{"compound": "gaseous Hf(SiMe3)(OMe)3", "method": "PBE0-D3(BJ)", "Hf-L bond length (L bound through Si) [angstrom]": 2.746, "Hf-L bond length (L bound through O) [angstrom]": 1.906, "IAO charge on the central Hf [e]": 1.35, "atoms-in-molecules (AIM) charge of the central Hf atom [e]": 2.38}
{"compound": "gaseous Hf(SiCl3)(NMe2)3", "method": "PBE0-D3(BJ)", "Hf-L bond length (L bound through Si) [angstrom]": 2.730, "Hf-L bond length (L bound through N) [angstrom]": 2.005, "IAO charge on the central Hf [e]": 1.17, "atoms-in-molecules (AIM) charge of the central Hf atom [e]": 2.27}
{"compound": "gas-phase reaction Hf(CH3O)3Cp + SiH(OSiH3)3 → Hf(Si(OSiH3)3)(CH3O)2Cp + CH3OH", "system": "second reactant: a molecular model of a hydride; surface modeled: silica", "method": "ωB97X-D3(BJ)", "d(Hf–Si) of the new bond in the first product [angstrom]": 2.69, "MBO(Hf–Si) for the new bond in the first product": 0.89, "Hirshfeld atomic charge of hafnium in product 1 [e]": 0.59, "H–O internuclear separation for the new bond in the second-listed product [angstrom]": 0.96, "Mayer's bond order for the new hydrogen-oxygen bond in the second-listed product": 0.98}
{"compound": "the gas-phase silylation HfF4 + Si2H6 → Hf(SiH3)F3 + SiH3F", "method": "ωB97X-D3(BJ)", "d(Hf–Si) of the new bond in the first product [angstrom]": 2.71, "MBO(Hf–Si) for the new bond in the first product": 0.93, "Hirshfeld atomic charge of hafnium in product 1 [e]": 0.89, "Si–F internuclear separation for the new bond in the second-listed product [angstrom]": 1.61, "Mayer's bond order for the new silicon-fluorine bond in the second-listed product": 1.06, "Hirshfeld (stockholder) charge on the second product's Si atom [e]": 0.43}
{"compound": "gaseous Hf(SiH3)Cl3", "method": "PBE0-D3(BJ)", "Hf-L bond length (L bound through Si) [angstrom]": 2.707, "Hf-L bond length (L bound through Cl) [angstrom]": 2.300, "IAO charge on the central Hf [e]": 1.15, "atoms-in-molecules (AIM) charge of the central Hf atom [e]": 2.19}
{"compound": "gaseous Hf(SiCl3)Cl3⁺", "system": "doublet, rearranged, cation of: trichloro(trichlorosilyl)hafnium", "method": "ωB97X-D3(BJ)", "hafnium–silicon distance [angstrom]": 3.541, "Hf-Cl distance (min.) [angstrom]": 2.286}
{"compound": "gaseous Hf(SiMe3)Cl3⁺", "system": "doublet, cation of: trichloro(trimethylsilyl)hafnium", "method": "ωB97X-D3(BJ)", "hafnium–silicon distance [angstrom]": 2.873, "Hf–Cl distance (center to ligand) [angstrom]": 2.290, "Cl–Hf–Cl valence angle [degrees]": 118, "smallest Cl–Hf–Si valence angle [degrees]": 98, "widest Cl–Hf–Si angle [degrees]": 99}